DFT results

LaInOSe2 (space group Aem2), (110) surface, 7.9 Å film by HSE06 hybrid DFT -> average nearest-neighbor distance ⟨d_NN⟩ 2.419 Å, slab thickness d between the centres of the outermost atoms 7.515 Å, closest atom–atom distance 2.168 Å
(110)-oriented Al2CuNi surface (space group P4/mmm), thickness t = 8.2 Å by r2SCAN meta-GGA -> average nearest-neighbor distance ⟨d_NN⟩ 2.461 Å, slab thickness d between the centres of the outermost atoms 6.305 Å, closest atom–atom distance 2.383 Å
MnCr2TaO8, (010) film, about 10 Å thick (on the ordered crystal's own axes), with S for the outermost O by DFT (PBEsol) -> average nearest-neighbor distance ⟨d_NN⟩ 1.919 Å, height difference Δz between the highest and lowest atoms 10.78 Å
(110)-oriented ReTl2Cl2Br4 surface (space group C2/m), thickness t = 17.2 Å by HSE06 hybrid DFT (remark: not the ground state) -> average nearest-neighbor distance ⟨d_NN⟩ 2.641 Å, slab thickness d between the centres of the outermost atoms 15.11 Å, closest atom–atom distance 2.344 Å
(10-10)-oriented PtSc6Se2 surface (space group P-62m), thickness t = 19.4 Å by r2SCAN meta-GGA -> average nearest-neighbor distance ⟨d_NN⟩ 2.762 Å, slab thickness d between the centres of the outermost atoms 17.59 Å, closest atom–atom distance 2.587 Å
Sn2SiGe2 (space group C2/m), (110) surface, 9.7 Å film by r2SCAN meta-GGA -> average nearest-neighbor distance ⟨d_NN⟩ 2.607 Å, slab thickness d between the centres of the outermost atoms 9.201 Å, closest atom–atom distance 2.487 Å
(101)-oriented Zn4Cu4Ca surface (space group I4/m), thickness t = 15.1 Å by r2SCAN meta-GGA -> average nearest-neighbor distance ⟨d_NN⟩ 2.473 Å, slab thickness d between the centres of the outermost atoms 14.07 Å, closest atom–atom distance 2.343 Å
(110)-oriented Ti3SiO surface (space group Cmcm), thickness t = 6.0 Å by r2SCAN meta-GGA -> average nearest-neighbor distance ⟨d_NN⟩ 2.120 Å, slab thickness d between the centres of the outermost atoms 5.007 Å, closest atom–atom distance 1.980 Å